Simulation summary

HfZrZn (space group I4mm) was studied in r²SCAN, where its Drude plasma frequency equals 4.08 eV, its root-mean-square Fermi velocity equals 4.22 ×10⁵ m/s, its ρ·λ equals 13.2 ×10⁻¹⁶ Ω m², its smallest principal plasma frequency equals 3.05 eV, its maximum plasma energy ħω_p equals 4.51 eV and its electrical resistivity times electron mean free path (ρ·λ) for transport along the best axis equals 11.0 ×10⁻¹⁶ Ω m².